Calculated properties

Calculations on a (11-20)-oriented surface of PtSeTe [P3m1] (t_film = 3.9 Å) with DFT (PBE) yield a conduction band minimum below the vacuum level of 4.06 eV.
With DFT (PBE), we obtain for Li substituting for Hg in HgZnS2 [P3m1] (1 in 9) (remark: doubtful) a total magnetization of the cell of 0.000 Bohr magnetons and a largest atomic spin magnetic moment of 0.000 Bohr magnetons.
With DFT-LDA, we obtain for a neutral vacancy on the N sublattice (site 1 of 4) in GeSi2N4 [Cc] (28-atom supercell) (remark: doubtful) a total magnetization of the cell of 0.486 Bohr magnetons and a largest atomic spin magnetic moment of 0.108 Bohr magnetons.
Calculations on GdErV2O8 [I-4m2] with PET-OMat-S (machine-learned potential) yield a bulk modulus K of 125 GPa.
Calculations on Ti2N2FBr [Pmm2] with PBE+D3(BJ) yield a lattice parameter along the a axis of 3.186 Å, a b-axis length of 3.939 Å, a c-axis lattice parameter of 7.086 Å, a ρ of 4.158 g/cm3, an avg. NN distance rNN of 2.103 Å and an average interlayer spacing of 7.087 Å.
With DFT (PBEsol), we obtain for Li4AuCuSb2 [R3m] a formation enthalpy of -0.49 eV atom⁻¹.
With DFT (PBE), we obtain for HfGe2Si3N8 [Cm] a direction-averaged hole mass mh (harmonic mean) of 0.628 m_e.
With revTPSS, we obtain for a (010)-oriented surface of InGa2P2As [Imm2] (t_film = 8.0 Å) (remark: doubtful: it includes the strain energy of another functional's geometry) a surface energy of 0.61 J/m^2.
Calculations on a (111)-oriented surface of AuIn2 [Fm-3m] (t_film = 7.7 Å) with DFT (PBE) (remark: doubtful: the k-mesh, or the interpolation on it, may be too coarse) yield a workfunction of 3.90 eV.
Calculations on Bi2Te2Se [R3m] with r2SCAN+D3(BJ) yield a calculated direct gap Eg,dir of 0.605 eV. In experiments on Bi2Te2Se (R-3m), the band gap is 0.3 eV.
With MACE-MPA-0 (machine-learned potential), we obtain for AlAg3 [Pm-3m] a Debye temperature from elastic constants of 226.7 K.
Calculations on the (10-11) surface of BaMg2Sb2 [P-3m1] (14.9 Å film) with HSE06+D3(BJ) yield a calculated direct gap Eg,dir of 1.449 eV.